Relaxed structures from a DFT study of interstitial C near the interface of amorphous HfO2 on amorphous InGaZn4O7

They can include metastable forms and reference structures, such as a clean host or a free molecule. Learned potentials proposed many of the starting structures, and made any amorphous part.

A periodic cell (CGa11Hf40In11O157Zn44, charge +4), relaxed in HSE06:
264
Lattice="11 0 0 0 11 0 0 0 26.5684" pbc="T T T"
O 4.253 8.691 0.135
O 10.925 7.202 0.565
O 2.855 6.511 0.65
In 1.218 2.534 0.804
O 9.528 9.581 0.773
O 6.668 8.904 0.89
Zn 7.274 7.048 1.042
O 6.084 5.545 1.34
Zn 3.264 0.291 1.416
Zn 5.869 1.765 1.357
O 1.202 4.497 1.385
Zn 2.843 8.316 1.499
In 7.839 10.424 1.678
O 5.149 10.938 1.683
Zn 4.328 5.983 1.945
O 10.649 1.681 1.976
Zn 10.148 8.072 2.111
O 2.531 1.837 2.329
O 2.193 9.922 2.308
Zn 5.424 9.079 2.504
O 5.381 3.171 2.575
O 8.741 3.99 2.594
O 7.619 1.231 2.748
Zn 6.802 4.397 2.728
O 8.48 7.102 2.71
Ga 9.15 2.257 2.874
O 4.163 7.726 2.947
Zn 1.456 5.075 3.135
Zn 0.833 1.822 3.574
In 3.686 3.082 3.646
O 3.415 5.324 3.58
O 6.977 9.737 3.577
O 0.095 6.375 3.656
O 10.164 9.068 3.937
In 9.145 5.489 3.951
Ga 2.305 9.996 4.106
Zn 8.161 8.373 4.176
Zn 6.358 0.497 4.261
O 1.688 3.437 4.345
O 9.852 1.817 4.593
O 7.159 4.912 4.641
Ga 3.37 6.931 4.57
O 1.999 8.26 4.615
Ga 0.247 7.799 4.808
Zn 10.036 10.857 4.803
O 1.185 0.293 4.884
O 5.061 1.991 4.963
O 3.979 9.988 5.042
Zn 6.314 3.379 5.482
O 4.659 7.924 5.641
Zn 1.082 4.64 5.834
O 10.027 5.024 5.84
O 8.011 7.469 5.9
C 4.138 9.066 5.953
Zn 9.65 3.104 6.15
O 2.441 6.058 6.168
O 6.378 10.95 6.237
Zn 6.748 6.004 6.256
O 8.938 10.369 6.338
Ga 1.269 1.299 6.521
O 0.047 7.824 6.609
Zn 4.768 1.062 6.669
Zn 7.243 9.132 6.694
O 7.835 2.59 6.792
O 5.432 4.635 6.847
O 0.583 2.988 6.852
Ga 7.865 0.741 7.071
O 3.797 9.267 7.143
O 2.912 0.898 7.226
In 9.494 6.585 7.415
Zn 3.73 5.276 7.493
Zn 10.425 9.572 7.513
O 0.107 0.42 7.639
Zn 1.852 7.465 7.713
O 7.727 5.52 8.034
O 5.274 2.005 8.361
O 6.623 8.391 8.352
In 6.586 3.668 8.464
Ga 2.692 10.523 8.523
O 1.423 9.182 8.636
Zn 0.754 3.889 8.685
O 10.858 5.623 8.704
O 7.769 0.372 8.834
O 2.712 4.136 8.817
O 3.487 6.887 8.793
O 9.486 8.41 8.808
Zn 4.763 8.415 9.1
Zn 3.429 2.377 9.199
Ga 0.271 1.014 9.393
O 4.209 10.252 9.599
Zn 5.699 0.66 9.742
In 6.864 6.485 9.678
O 2.089 0.873 9.765
O 10.747 2.682 9.801
In 7.789 9.427 9.895
O 5.43 4.931 9.975
O 7.405 3.197 10.425
In 3.391 5.532 10.433
In 0.035 9.016 10.37
O 10.21 10.928 10.374
Zn 8.262 1.428 10.498
Ga 10.419 5.949 10.452
O 6.056 8.039 10.755
O 8.565 6.172 10.876
O 4.28 1.989 10.954
O 0.673 7.169 10.963
O 6.931 0.017 11.135
Zn 5.63 3.388 11.411
O 9.023 8.934 11.54
In 3.39 10.952 11.541
Zn 8.515 4.323 11.652
O 10.519 4.621 11.739
Zn 10.869 2.692 11.768
O 1.642 9.797 11.846
O 2.475 4.49 11.954
O 3.765 6.89 12.088
Zn 2.127 7.951 12.16
O 9.141 1.687 12.289
Zn 9.5 10.721 12.254
Zn 2.854 2.624 12.408
Ga 5.222 7.971 12.459
Zn 8.372 7.443 12.572
O 4.745 9.738 12.616
O 1.068 1.855 12.989
Zn 6.385 10.828 12.989
O 5.175 4.038 13.18
Zn 0.356 5.589 13.226
O 3.761 0.991 13.409
O 6.583 7.096 13.368
O 8.204 4.163 13.561
Zn 3.462 5.13 13.576
Zn 1.059 10.949 13.737
O 6.57 1.664 13.794
O 1.389 7.175 13.752
Ga 8.292 2.333 13.86
O 9.616 6.691 13.892
O 10.229 10.053 13.899
Zn 6.501 5.154 13.953
O 7.175 9.636 14.326
O 2.981 3.231 14.425
Zn 10.763 8.216 14.37
Zn 4.087 10.288 14.627
Hf 4.834 2.284 14.697
O 10.897 4.294 14.704
O 4.524 8.256 14.795
O 2.174 9.777 14.877
Hf 1.159 2.748 15.005
O 9.283 1.571 15.2
Hf 9.245 5.308 15.399
O 3.081 5.795 15.41
Hf 2.58 7.758 15.4
Hf 8.756 10.379 15.408
Hf 6.507 7.917 15.51
O 7.242 5.961 15.603
O 0.986 0.93 15.652
O 4.778 0.705 16.004
O 5.105 3.806 16.053
O 8.499 8.379 16.108
O 0.643 7.95 16.16
O 8.156 3.822 16.25
O 7.55 0.478 16.614
O 10.269 10.033 16.643
O 1.825 3.373 16.841
Hf 1.319 10.309 16.89
O 5.325 6.551 17.027
Hf 3.374 4.705 17.1
O 5.903 9.103 17.061
Hf 8.717 2.126 17.219
O 9.774 6.053 17.18
O 2.894 8.797 17.176
Hf 6.545 4.753 17.372
Hf 10.101 8.065 17.472
Hf 5.825 0.081 17.68
O 1.913 0.721 18.136
O 10.206 3.536 18.095
Hf 4.457 7.954 18.164
O 10.089 1.056 18.328
O 7.214 2.87 18.335
O 2.935 6.253 18.367
Hf 0.877 2.332 18.521
O 4.84 4.281 18.503
O 0.366 9.37 18.639
O 7.626 5.872 18.774
O 8.751 8.677 18.953
O 4.67 9.908 18.971
O 7.404 0.253 19.077
O 5.074 1.508 19.244
Hf 9.502 5.126 19.199
O 2.249 3.807 19.276
O 0.233 6.822 19.363
Hf 9.288 10.637 19.569
O 5.545 7.425 19.849
Hf 4.129 3.243 20.073
Hf 1.797 5.686 20.084
Hf 7.591 7.654 20.235
Hf 7.123 1.985 20.295
O 8.555 3.64 20.425
Hf 0.996 8.782 20.402
O 0.542 2.004 20.53
Hf 4.306 10.979 20.575
O 2.346 10.3 20.667
O 10.843 4.664 20.784
O 2.635 7.552 20.757
O 8.892 1.126 20.89
O 8.906 6.398 20.932
O 10.786 10.341 21.041
O 3.263 1.686 21.134
O 5.837 3.419 21.134
O 3.51 4.983 21.249
O 8.279 9.527 21.335
O 6.087 0.534 21.497
Hf 9.93 2.734 21.558
Hf 4.621 7.374 21.683
Hf 1.535 0.766 21.833
O 4.694 9.423 21.884
O 6.668 7.931 22.147
O 10.864 7.92 22.07
O 1.322 5.863 22.368
Hf 10.14 5.88 22.424
O 5.647 5.894 22.744
Hf 6.595 9.982 22.65
O 7.772 2.518 22.778
Hf 9.832 9.877 22.837
O 1.661 3.125 22.94
O 10.808 1.133 23.018
Hf 6.457 4.075 22.957
O 1.321 9.694 23.028
Hf 2.847 4.607 23.143
O 10.188 3.886 23.261
O 8.204 5.499 23.415
O 3.519 7.377 23.404
Hf 1.483 7.659 23.43
O 8.197 10.879 23.622
O 2.56 0.805 23.698
O 4.557 3.48 23.671
O 8.772 8.281 23.811
Hf 7.026 7.073 24.087
O 5.632 0.629 24.422
Hf 0.385 2.564 24.47
O 10.913 6.742 24.516
O 6.022 8.921 24.523
Hf 7.604 1.535 24.625
O 2.393 5.708 24.84
Hf 3.954 1.915 24.879
Zn 8.99 4.33 24.945
O 10.6 9.828 24.862
Hf 1.728 10.439 24.917
O 7.141 3.608 25.019
O 9.437 1.851 25.328
O 5.529 6.187 25.329
O 2.033 8.464 25.272
O 2.231 2.944 25.517
Hf 3.827 7.198 25.465
Hf 9.757 8.089 25.629
O 10.792 4.146 25.754
O 8.173 6.894 25.894
O 3.503 0.101 26.002
O 0.794 0.922 25.991
Hf 5.524 10.173 26.079
Zn 9.988 0.237 26.308
Zn 5.814 4.421 26.264
O 4.978 2.652 26.419
Hf 0.992 5.692 26.354
O 7.185 0.488 26.5

A periodic cell (Ga11Hf40In11O157Zn44), relaxed in r2SCAN:
263
Lattice="11 0 0 0 11 0 0 0 26.5684" pbc="T T T"
Zn 10.066 0.436 0.018
O 4.281 8.7 0.116
O 2.889 6.513 0.642
O 10.908 7.249 0.601
In 1.305 2.635 0.754
O 9.578 9.664 0.812
O 6.64 8.98 0.988
Zn 7.303 7.15 1.185
O 6.146 5.585 1.319
Zn 3.273 0.276 1.435
Zn 5.881 1.878 1.435
O 1.212 4.573 1.401
O 5.189 0.039 1.598
Zn 2.921 8.309 1.555
In 7.862 10.492 1.734
O 10.616 1.739 1.786
Zn 4.387 5.954 1.986
Zn 10.131 8.092 2.215
O 2.125 9.907 2.213
O 2.528 1.863 2.289
O 7.633 1.469 2.422
O 5.28 3.337 2.523
Ga 9.162 2.432 2.745
O 8.785 4.194 2.657
Zn 5.433 9.19 2.702
Zn 6.819 4.435 2.763
O 8.416 7.331 2.795
O 4.256 7.704 2.927
Zn 1.39 5.182 3.181
Zn 0.82 1.838 3.5
O 3.363 5.363 3.563
In 3.623 3.18 3.668
O 0.064 6.487 3.662
O 7.058 9.963 3.659
O 10.299 9.153 3.94
Ga 2.481 10.039 4.03
In 8.997 5.751 4.131
Zn 5.875 0.439 4.28
O 1.604 3.472 4.29
O 4.264 10.249 4.314
O 9.892 1.859 4.422
O 2.177 8.309 4.647
Zn 8.226 8.767 4.645
O 7.043 4.915 4.661
Ga 3.555 6.919 4.669
Zn 10.136 10.939 4.695
O 1.264 0.327 4.816
Ga 0.394 7.889 4.81
O 4.967 2.098 4.967
Zn 6.33 3.38 5.504
O 8.298 7.18 5.71
O 5.038 7.344 5.679
Zn 1.022 4.624 5.835
O 10.032 4.909 5.841
Zn 4.928 9.262 5.962
Zn 9.576 3.016 6.073
O 8.921 10.311 6.084
O 2.395 6.001 6.155
Zn 6.523 6.179 6.185
O 6.047 10.906 6.299
Ga 1.259 1.238 6.49
O 0.109 7.841 6.608
Zn 4.685 1.283 6.728
O 7.781 2.374 6.698
O 0.538 2.908 6.823
Ga 7.716 0.45 6.913
O 5.331 4.454 6.901
O 2.882 0.939 7.276
O 3.463 9.146 7.251
In 9.47 6.506 7.366
Zn 10.287 9.513 7.405
Zn 3.663 5.216 7.46
Zn 2.002 7.675 7.51
O 0.07 0.324 7.578
O 7.63 5.459 7.966
In 6.584 3.614 8.43
O 5.237 1.959 8.505
O 6.493 8.173 8.502
Ga 2.731 10.396 8.481
Zn 0.689 3.792 8.632
O 7.726 0.208 8.726
O 10.73 5.469 8.706
Zn 4.618 8.352 8.679
O 3.427 6.778 8.776
O 9.448 8.336 8.758
O 1.352 9.157 8.794
O 2.635 4.063 8.87
Zn 3.364 2.303 9.234
Ga 0.291 0.882 9.345
Zn 5.83 0.416 9.542
O 4.277 10.197 9.636
In 6.777 6.414 9.66
O 2.099 0.764 9.769
O 10.777 2.555 9.823
In 7.786 9.275 9.847
O 5.367 4.866 10.05
In 10.96 8.894 10.325
O 10.143 10.893 10.341
Zn 8.335 1.326 10.387
O 7.405 3.081 10.409
In 3.295 5.479 10.415
Ga 10.39 5.822 10.453
O 8.549 6.026 10.839
O 0.677 7.032 10.994
O 4.067 2.102 11.092
O 7.007 10.952 11.108
O 6.59 7.887 11.157
Zn 5.614 3.322 11.367
O 9.136 8.844 11.535
In 3.449 10.974 11.499
Zn 8.485 4.227 11.651
Zn 10.866 2.576 11.787
O 10.509 4.503 11.77
O 1.677 9.82 11.918
O 3.791 6.896 12.027
O 2.345 4.597 12.11
Zn 2.159 7.959 12.068
Zn 9.432 10.649 12.221
O 9.14 1.629 12.278
Zn 8.2 7.358 12.444
Ga 5.258 7.948 12.446
Zn 2.776 2.657 12.485
O 4.765 9.705 12.58
Zn 6.411 10.759 12.942
Zn 0.664 5.495 13.044
O 1.027 1.817 13.17
O 5.181 3.996 13.158
O 3.778 0.938 13.49
O 8.196 4.122 13.588
Zn 3.586 5.189 13.57
O 6.373 6.998 13.596
Zn 1.066 10.834 13.562
O 1.383 7.263 13.696
O 6.571 1.602 13.773
Ga 8.292 2.28 13.832
O 9.45 6.715 13.848
O 10.23 10.043 13.889
Zn 6.472 5.062 14.092
Zn 10.677 8.15 14.253
O 7.181 9.593 14.321
O 3.014 3.233 14.452
Hf 4.866 2.279 14.685
O 0.017 4.398 14.685
Zn 4.071 10.357 14.684
O 4.446 8.432 14.913
Hf 1.179 2.838 15.103
O 2.061 10.027 15.052
O 9.282 1.514 15.166
Hf 9.287 5.331 15.331
O 3.138 5.93 15.339
Hf 2.511 7.867 15.375
Hf 8.763 10.346 15.399
Hf 6.497 7.889 15.546
O 7.294 5.947 15.704
O 5.23 3.886 15.964
O 4.807 0.791 16.086
O 0.579 7.87 16.085
O 8.263 3.797 16.241
O 8.471 8.38 16.16
O 0.769 1.35 16.304
O 7.597 0.447 16.649
O 10.295 10.027 16.634
O 1.98 3.578 16.872
Hf 3.531 4.878 17.046
O 5.284 6.547 17.02
Hf 1.305 10.411 17.032
O 5.903 9.113 17.098
Hf 8.821 2.093 17.197
O 9.788 6.039 17.154
O 2.819 8.803 17.23
Hf 6.657 4.702 17.388
Hf 10.115 8.046 17.457
Hf 5.861 0.094 17.717
O 10.271 3.527 18.104
Hf 4.439 7.989 18.177
O 2.093 0.672 18.344
O 7.282 2.822 18.308
O 10.113 1.01 18.385
Hf 0.981 2.317 18.395
O 2.98 6.268 18.418
O 4.902 4.258 18.474
O 0.393 9.34 18.658
O 7.663 5.851 18.779
O 8.775 8.654 18.966
O 4.657 9.925 18.985
O 7.401 0.221 19.132
Hf 9.572 5.14 19.183
O 5.114 1.523 19.263
O 0.229 6.768 19.329
O 2.246 3.775 19.367
Hf 9.29 10.618 19.608
O 5.559 7.437 19.848
Hf 4.152 3.253 20.067
Hf 1.796 5.646 20.131
Hf 7.156 1.995 20.324
Hf 7.61 7.66 20.268
O 8.6 3.639 20.397
Hf 1.028 8.782 20.442
O 0.56 1.992 20.473
Hf 4.325 10.992 20.597
O 2.375 10.285 20.727
O 10.873 4.674 20.801
O 2.644 7.54 20.784
O 8.915 1.128 20.914
O 8.911 6.385 20.962
O 5.868 3.449 21.126
O 10.81 10.339 21.057
O 3.304 1.702 21.155
O 3.536 4.986 21.289
O 8.297 9.513 21.339
O 6.106 0.551 21.519
Hf 9.987 2.744 21.526
Hf 4.642 7.356 21.701
Hf 1.547 0.806 21.812
O 4.726 9.424 21.88
O 10.897 7.896 22.059
O 6.692 7.933 22.173
O 1.343 5.84 22.392
Hf 10.139 5.892 22.472
O 5.681 5.891 22.728
Hf 6.615 9.988 22.677
O 7.784 2.536 22.756
O 1.643 3.095 22.853
Hf 9.882 9.887 22.884
O 10.824 1.139 23.004
Hf 6.474 4.075 22.983
O 1.312 9.672 23.053
Hf 2.842 4.554 23.182
O 10.206 3.887 23.254
O 3.559 7.438 23.424
O 8.244 5.515 23.48
Hf 1.508 7.64 23.462
O 4.582 3.457 23.645
O 8.243 10.914 23.573
O 2.568 0.803 23.689
O 8.818 8.305 23.824
Hf 7.065 7.1 24.139
O 5.662 0.623 24.381
Hf 0.417 2.561 24.453
O 10.911 6.777 24.544
O 6.071 8.936 24.536
Hf 7.651 1.513 24.646
O 2.391 5.745 24.818
Hf 4.015 1.878 24.871
O 10.616 9.893 24.894
Hf 1.733 10.441 24.934
O 7.171 3.603 25.033
Zn 9.04 4.26 24.962
O 9.485 1.913 25.324
O 5.548 6.164 25.305
O 2.03 8.462 25.303
O 2.301 3.01 25.407
Hf 3.863 7.204 25.484
O 10.864 4.169 25.743
Hf 9.766 8.189 25.708
O 3.517 0.114 25.994
O 0.847 0.989 25.965
O 8.14 7.048 25.958
Hf 5.565 10.187 26.129
Zn 5.875 4.432 26.309
O 7.314 0.377 26.372
O 5.039 2.646 26.395
Hf 1.006 5.775 26.378
